rev-vdW-DF2 gives a two-dimensional crystal of carbon (Fmmm) (3 layers) a cleavage energy of 0.39 J/m2. DFT-PBE predicts that a neutral germanium vacancy (site 3 of 3) in Si2CGe (P3m1) (36-atom cell) has a mean outward NN displacement Δr around the defect of -0.553 Å and a largest atomic shift in the host crystal of 1.660 Å. SevenNet-0 (machine-learned potential) gives a rubidium dopant on a cesium site in cubic perovskite caesium cadmium fluoride (1 in 8) a substitution energy E_sub of 0.00 eV. DFT-PBEsol predicts that the (010) surface of FeB-type titanium monosilicide (Pnma) (5.5 Å film) has a mean density of states in a window of roughly ±0.2 eV centred on EF of 0.617 states/eV per atom. HSE06@PBE predicts that the (11-20) surface of Rb4IrAuC4 (rubidium iridium gold carbide) (P-3m1) (8.3 Å film) (remark: doubtful: the k-mesh, or the interpolation on it, may be too coarse) has an E_vac − E_CBM of 1.84 eV. DFT-PBE predicts that a nitrogen dopant on an oxygen site in calcite-type scandium orthoborate (R-3c) (8.33% N) has a unit-cell edge length a of 4.803 Å, a c of 15.53 Å, a ⟨dNN⟩ at the dopant site of 1.444 Å and a ΔV_atom/V_atom of 1.159 %. DFT-r2SCAN gives the (001) surface of yttrium dodecaboride (Fm-3m) (3.7 Å film) (remark: doubtful: it includes the strain energy of another functional's geometry) a surface energy σ of 3.73 J/m2. DFT-PBE predicts that ordered Na0.5Li0.5S (P3m1) has a unit-cell edge length a of 4.227 Å and a c of 20.52 Å. PBE+D3(BJ) predicts that a two-dimensional crystal of 1T-stannic selenide (P-3m1) (4 layers) has an avg. NN distance rNN of 2.726 Å, a z_max − z_min of the atomic positions of 21.28 Å and an average interlayer spacing of 6.029 Å. DFT-PBEsol predicts that c-boron nitride has a unit-cell edge length a of 3.608 Å, a ρ of 3.511 g/cm3, an avg. NN distance rNN of 1.562 Å and an average bond length from N to its 4 closest atoms of 1.562 Å. Measurements on BN (F-43m) find a = 3.615 Å (zinc blende, high-pressure form) and a density of 3.49 g/cm³ (cubic, polycrystal, compact pressed at 2440 C, no residual graphitic BN, water immersion). DFT-PBE predicts that a neutral hydrogen interstitial defect in MgCd5S3Se3 (P3m1) (36-atom cell) (remark: doubtful: the moment doesn't fit the electron count, so bands are partly filled on this k-mesh) has a total spin moment ms of the cell of 0.778 Bohr magnetons and a highest spin magnetic moment among all atomic sites of 0.122 Bohr magnetons. LAK predicts that a two-dimensional crystal of Pb4SO3 has an IP of 4.30 eV.